Simulation summary

## bare Al(111) surface, surface Al atom (bonded to 6 Al, and to N of the adsorbate; 0.6 Å above the adsorbate-free surface's top heavy atom; one of 2 alike) beside intact adsorbed ZrCp(NMe2)3, adsorbed at a surface density of 0.91 × 10¹⁴ per cm²
r²SCAN ΔSCF on r²SCAN+rVV10 geometries results
remark: its lab check passed, but had no case like this; partly dissociated, with a bond stretched by over 18%
core-level Al 2p3/2 binding energy (from the Fermi level, calibrated to one measured line): 72.92 eV
core-level Al 2p3/2 binding-energy shift (relative to the substrate's own line): 0.27 eV
initial-state part of the Al 2p3/2 shift (relative to the substrate's own line): 0.22 eV
final-state (screening) part of the Al 2p3/2 shift (relative to the substrate's own line): 0.05 eV

## bare, unpassivated (10-10) AlN, surface Al atom (bonded to 3 N, and to Cl of the adsorbate; level with the adsorbate-free surface's top heavy atom; Al-N 1.84 to 1.95 Å, Al-adsorbate Cl 2.20 Å; one of 2 alike) beside intact adsorbed TaCl5, adsorbed at a surface density of 1.08 × 10¹⁴ per cm²
PBEsol ΔSCF on r²SCAN+rVV10 geometries results
remark: its lab check passed, but had no case like this; partly dissociated, with a bond stretched by over 18%; its calibration, in a metal, may not carry over; at best metastable, as a reacted form is lower
core-level Al 2p3/2 binding energy (from the vacuum level of the adsorbate-free surface, calibrated to one measured line): 78.54 eV